Simulation summary

crystal; symmetry; system; theory; remark; WF [eV]
RhMn3Te8; R-3m; free-standing 2D crystal, 1 layer; rVV10; -; 4.85
Zr2Sn3S3Se7; Cm; free-standing 2D crystal, 2 layers; DFT-LDA; doubtful; 6.21
TiCo2Al; -; thin film exposing the (100) face, about 9 Å thick (on the ordered crystal's own axes), with Mg for the outermost Al; vdW-DF-C09; doubtful: the cells may be in different spin or electronic states, so their differences needn't come from the stated change; 3.41
Cu2MoCl6; R3; free-standing 2D crystal, 2 layers; rVV10; -; 5.88
TaW2Mo; F-43m; (110) surface, 11.2 Å film; HSE; doubtful; 4.77
Ta3Al2; P4/mbm; (100) slab, 10.4 Å film; DFT-LDA; -; 4.54
RhNi3Si2; Pmc21; (010) slab, 13.8 Å film; r²SCAN+rVV10; -; 4.71
Ca2Zn3Ge; Pmc21; (110) slab, 11.4 Å film; r²SCAN; -; 4.38
Cr2Pd6Ni; Fmmm; (010) slab, 11.1 Å film; r²SCAN; "not the ground state; doubtful"; 4.67
Ni3In2; P63/mmc; (10-11) slab, 8.5 Å film; vdW-DF3-opt1; -; 4.57
ZrPd3; I4/mmm; (100) surface, 5.9 Å film; DFT-LDA; -; 4.61
BaAg2Al2; P4/nmm; (100) slab, 6.9 Å film; GGA-PBEsol; -; 3.20
Ti2Sn2SSe7; Cm; free-standing 2D crystal, 1 layer; r²SCAN+D3(BJ); -; 5.98
WIrRh; -; thin film exposing the (010) face, about 9 Å thick (on the ordered crystal's own axes), with Co for the outermost Ir; HSE; doubtful; 4.57
PtNi2; C2/m; (100) surface, 15.4 Å film; DFT-LDA; -; 4.82
MnCu2Ga; Fm-3m; (110) slab, 8.3 Å film; GGA-PBEsol; -; 4.58
V5Ge; Cmmm; (100) slab, 8.2 Å film; SG4; -; 4.74
MgTiAu4; P4/mmm; (110) slab, 9.6 Å film; HSE12; doubtful; 4.45
La3P2; R-3m; (11-20) surface, 4.1 Å film; HSE; -; 2.20
Zr2CuZn6; -; thin film exposing the (0001) face, about 11 Å thick (on the ordered crystal's own axes); r²SCAN; -; 4.53
V4C3; R-3m; (10-11) surface, 5.0 Å film; GGA-PBEsol; -; 4.77
PtGe2; Pnnm; (110) slab, 12.7 Å film; r²SCAN; -; 4.41
MoIr4Cu3Al4; C2; (100) slab, 12.2 Å film; GGA-PBEsol; -; 4.81
Ag5Se; P-62m; (10-10) slab, 4.4 Å film; GGA-PBEsol; doubtful; 4.37